{"compound": "tantalum substituting for aluminum at the Σ9 (221)[11̄0] symmetric tilt grain boundary in CsCl-type NiAl", "system": "replacing Al at the most compressed boundary site, coverage of one solute atom per 0.74 nm²", "method": "r2SCAN meta-GGA", "remark": "not checked against measurements", "solute segregation energy, referenced to a substitutional site in bulk NiAl (negative values favour segregation) [eV]": -0.51}
{"compound": "Mn substituting for Ni at the coincidence interface of NiAl(110) with Si-terminated 3C-SiC(111)", "system": "substituting for Ni 0.9 Å from the interface plane, one solute atom per 1.16 nm², matched at 10:14 surface cells, rotated by 10.9°, SiC strained by 1.4% and -0.6%", "method": "r2SCAN meta-GGA", "remark": "not checked against measurements; an idealized interface, with no sites tried inside the SiC", "solute segregation energy, referenced to a substitutional site in bulk NiAl (negative values favour segregation) [eV]": -0.63}
{"compound": "Co substituting for Ni at the coincidence interface of NiAl(110) with Ta-terminated WC-type TaN(0001)", "system": "1.51 nm² of interface per solute atom, surface cell ratio 13:20, relative rotation 16.1°, residual TaN strain 1.5% / -0.6%", "method": "GGA-PBEsol", "remark": "not checked against measurements; an idealized interface, with no sites tried inside the TaN", "E_seg at the most stable segregation site, relative to a substitutional site in bulk NiAl (negative if bound) [eV]": 0.01}
{"compound": "Mn-for-Ni substitution at the NiAl(110)‖w-AlN(0001̄) (N-terminated) coincidence interface", "system": "0.93 nm² of interface per solute atom, surface cell ratio 8:11, relative rotation 12.4°, residual AlN strain 3.7% / -2.7%", "method": "RPBE", "remark": "not checked against measurements; an idealized interface, with no sites tried inside the AlN", "E_seg at the most stable segregation site, relative to a substitutional site in bulk NiAl (negative if bound) [eV]": -0.92}